First-principles data

a-InGaZnO (In:Ga:Zn = 3:1:2), O atom (bonded to 1 In, 1 Ga and 1 Zn at 1.89 to 2.10 Å) (the higher in coupling of 2 such), defect-free, melt-quenched sample 5
functional: r²SCAN with semicore states
remark: such values missed their lab check; a learned potential made the glass
nuclear quadrupole coupling constant C_Q of ¹⁷O: 4.76 MHz

amorphous indium gallium oxide with an atomic In:Ga ratio of 1:2, O atom (bonded to 3 Ga; 3.50 Å from the defect) at interstitial H (charge -1; as a hydroxyl; nearest metals In at 2.6 Å, In at 2.8 Å, Ga at 2.9 Å, Ga at 3.0 Å and Ga at 3.4 Å)
functional: HSE06 on r²SCAN geometries
remark: such values missed their lab check; a learned potential made the glass; metals trap two of the electrons, and in HSE06 such forms are almost never as stable as charge +1
nuclear quadrupole coupling constant C_Q of ¹⁷O: 6.30 MHz

a-InGaZnO (In:Ga:Zn = 2:1:1), O atom (bonded to 1 In, 1 Ga and 2 Zn; 3.26 Å from the defect) at an O vacancy (charge 0; the missing O was bonded to 2 In and 2 Zn; nearest metals Zn at 1.6 Å, In at 1.9 Å, In at 2.2 Å, Zn at 2.4 Å and In at 3.5 Å)
functional: HSE06 on r²SCAN geometries
remark: such values missed their lab check; a learned potential made the glass
nuclear quadrupole coupling constant C_Q of ¹⁷O: -1.49 MHz

amorphous gallium zinc oxide with an atomic Ga:Zn ratio of 2:1, O atom (bonded to 3 Zn; 2.89 Å from the defect) at an O vacancy holding one H (charge +1; as H on metal; the missing O was bonded to 2 Ga and 2 Zn; nearest metals Ga at 1.8 Å, Zn at 2.1 Å, Ga at 2.4 Å, Zn at 2.6 Å and Ga at 3.4 Å)
functional: r²SCAN
remark: such values missed their lab check; a learned potential made the glass
nuclear quadrupole coupling constant C_Q of ¹⁷O: 5.02 MHz
η (EFG): 0.22